Calculated properties

## Sn2GeI6 in Fddd
r2SCAN+rVV10 results
V/N: 39.7 Å³ per atom

## ScZrMnAl2Si in Cmc2_1
r2SCAN meta-GGA results
V/N: 16.8 Å³ per atom